formula  space group  case  theory  remark  result
SnBiBr  P3m1, trigonal  -  rVV10  -  density of states within about 0.2 eV of the Fermi level 0.423 states/eV per atom; mean Fermi velocity 7.950 10⁵ m/s; shear modulus (Hill average) 4.29 GPa; Young's modulus (Hill average) 12.28 GPa; elastic constant C11 37.58 GPa; elastic constant C12 29.04 GPa
TaNbN  P4/nmm, tetragonal  +1.6% uniaxial strain along [110]  DFT-PBE  -  density of states within about 0.2 eV of the Fermi level 0.524 states/eV per atom
NbCu  R-3m, rhombohedral  -  TPSS  -  density of states within about 0.2 eV of the Fermi level 0.900 states/eV per atom; mean Fermi velocity 5.220 10⁵ m/s
Ni2Cu3Al5  P4/mmm, tetragonal  +3% shear strain between [001] and [100]  DFT-PBEsol  -  density of states within about 0.2 eV of the Fermi level 0.227 states/eV per atom
Nb2CN  R-3m, rhombohedral  -1% biaxial strain in the (10-10) plane  DFT (LDA)  -  density of states within about 0.2 eV of the Fermi level 0.318 states/eV per atom; mean Fermi velocity 7.352 10⁵ m/s
Hf2Si3N5  I4/mmm, tetragonal  -  DFT-PBEsol  -  density of states within about 0.2 eV of the Fermi level 0.219 states/eV per atom
TiP-type HfP  -  -  RPBE  doubtful: the average over energy may be far from the value at the Fermi level itself, and can even change the other way  density of states within about 0.2 eV of the Fermi level 0.264 states/eV per atom
Hf3Zr2C4N  Cm, monoclinic  -3% biaxial strain in the (100) plane  LAK  -  density of states within about 0.2 eV of the Fermi level 0.137 states/eV per atom